Ni₃Cu (C2/m, #12) by GGA-PBEsol => density of states within about 0.4 eV of the Fermi level 1.251 states/eV per atom, spin polarisation near the Fermi level -60.04 %, largest spin moment on one atom 0.669 μB